[HSE06@PBE] ordered GaTe0.5S0.5, sheet: ionization potential = 6.02 eV